First-principles data

1. ordered In₀.₄Al₀.₆As (C2), (001) biaxial strain, ε_∥ = +2%, ε_⊥ = 0: SevenNet-l3i5+D3(BJ) (machine-learned potential) E_strained − E_unstrained 8.570 meV per atom, ⟨σ_∥⟩ (tension positive) 2.638 GPa